Calculated properties

According to r2SCAN with semicore states, an O atom (bonded to 2 In and 2 Ga at 1.89 to 2.42 Å) in amorphous oxide with a metal composition of In:Ga:Zn = 2:3:1 (defect-free quenched configuration #5) (remark: such values missed their lab check; a learned potential made the glass) has a quadrupole coupling C_Q of ¹⁷O of -3.66 MHz.

According to HSE06 on r2SCAN geometries, an O atom (bonded to 1 In, 2 Ga and 1 Zn; 2.86 Å from the defect) at interstitial H (charge -1; as a hydroxyl; nearest metals Zn at 2.6 Å, Ga at 2.7 Å, In at 2.7 Å, In at 2.7 Å and Zn at 3.1 Å) in amorphous oxide with a metal composition of In:Ga:Zn = 2:1:1 (remark: such values missed their lab check; a learned potential made the glass; it may ionize in a larger cell; metals trap two of the electrons, and in HSE06 such forms are almost never as stable as charge +1) has a quadrupole coupling C_Q of ¹⁷O of -1.51 MHz.

According to DFT (r2SCAN), an O atom (bonded to 1 Ga and 3 Zn; to 1 Ga and 2 Zn without the defect; 3.11 Å from the defect) at an O vacancy holding one H (charge +1; as H on metal; the missing O was bonded to 1 In and 2 Zn; nearest metals Zn at 1.7 Å, Zn at 1.7 Å, Zn at 2.8 Å, In at 3.0 Å and In at 3.3 Å) in amorphous oxide with a metal composition of In:Ga:Zn = 1:1:4 (remark: such values missed their lab check; a learned potential made the glass; includes a lasting rearrangement of the glass; the sign means little, as η is near 1) has a quadrupole coupling C_Q of ¹⁷O of 2.28 MHz and a field-gradient asymmetry η of 0.98.

According to LAK on r2SCAN geometries, an O atom (bonded to 3 In at 2.04 to 2.10 Å) in amorphous In-Zn oxide (In:Zn = 1:2) (defect-free, quenched sample 5) (remark: such values missed their lab check; a learned potential made the glass; the sign means little, as η is near 1) has a quadrupole coupling C_Q of ¹⁷O of 3.93 MHz.

According to LAK on r2SCAN geometries, an O atom (bonded to 3 In and 1 Ga; 2.47 Å from the defect) at interstitial H (charge -1; as H on metal; nearest metals In at 1.8 Å, In at 2.0 Å, In at 2.1 Å, Ga at 3.2 Å and In at 3.5 Å) in a-InGaO (In:Ga = 2:1) (remark: such values missed their lab check; a learned potential made the glass; usually not the lowest form at this charge) has a quadrupole coupling C_Q of ¹⁷O of -1.49 MHz.

At the LAK on r2SCAN geometries level, an O atom (bonded to 3 In at 2.12 to 2.19 Å) in a-InGaO (In:Ga = 3:1) (defect-free quenched configuration #5) (remark: such values missed their lab check; a learned potential made the glass) shows a quadrupole coupling C_Q of ¹⁷O of 2.82 MHz.

According to DFT (r2SCAN), an O atom (bonded to 1 In, 1 Ga and 1 Zn; to 3 In and 1 Ga without the defect; 2.33 Å from the defect) at an O vacancy with one H 4.1 Å away (charge -1; as H on metal; the missing O was bonded to 3 In and 1 Ga; the metals nearest to the vacant site are In at 1.6 Å, In at 1.7 Å, In at 2.5 Å, In at 3.3 Å and In at 3.4 Å) in amorphous oxide with a metal composition of In:Ga:Zn = 4:1:1 (remark: such values missed their lab check; a learned potential made the glass; it may ionize in a larger cell; metals trap two of the electrons, and in HSE06 such forms are almost never as stable as charge +1) has a quadrupole coupling C_Q of ¹⁷O of 2.89 MHz and a field-gradient asymmetry η of 0.29.

According to DFT (r2SCAN), an O atom (bonded to 2 In and 1 Zn; 3.12 Å from the defect) at two interstitial H from a split H2 (charge 0; as one H on metal and a hydroxyl; the metals nearest to either H are Zn at 1.7 Å, In at 2.1 Å, In at 2.6 Å, In at 2.8 Å and In at 2.9 Å) in a-InZnO (In:Zn = 2:1) (remark: such values missed their lab check; a learned potential made the glass) has a quadrupole coupling C_Q of ¹⁷O of 5.29 MHz and a field-gradient asymmetry η of 0.64.

According to HSE06 on r2SCAN geometries, an O atom (bonded to 3 In and 1 Zn; to 3 In without the defect; 2.66 Å from the defect) at interstitial H (charge -1; as H on metal; nearest metals In at 1.8 Å, In at 1.9 Å, In at 3.0 Å, In at 3.5 Å and Zn at 3.6 Å) in a-InZnO (In:Zn = 5:1) (remark: such values missed their lab check; a learned potential made the glass; usually not the lowest form at this charge) has a quadrupole coupling C_Q of ¹⁷O of 2.97 MHz.

According to LAK on r2SCAN geometries, an O atom (bonded to 1 In and 2 Ga at 1.87 to 2.16 Å) (the higher in coupling of 2 such) in a-InGaO (In:Ga = 1:5) (defect-free quenched configuration #7) (remark: such values missed their lab check; a learned potential made the glass) has a quadrupole coupling C_Q of ¹⁷O of 4.57 MHz.

At the r2SCAN with semicore states level, an O atom (bonded to 1 Ga and 2 Zn at 1.82 to 1.96 Å) (the higher in coupling of 2 such) in a-GaZnO (Ga:Zn = 1:5) (defect-free quenched configuration #7) (remark: such values missed their lab check; a learned potential made the glass) shows a quadrupole coupling C_Q of ¹⁷O of 5.25 MHz.

According to DFT (r2SCAN), an O atom (bonded to 1 In and 2 Ga; 3.59 Å from the defect) at an O vacancy (charge +2; the missing O was bonded to 1 In, 1 Ga and 1 Zn; nearest metals Zn at 2.4 Å, Ga at 2.8 Å, In at 2.9 Å, Ga at 3.1 Å and Ga at 3.2 Å) in amorphous oxide with a metal composition of In:Ga:Zn = 1:2:1 (remark: such values missed their lab check; a learned potential made the glass; the sign means little, as η is near 1) has a quadrupole coupling C_Q of ¹⁷O of -3.82 MHz and a field-gradient asymmetry η of 0.91.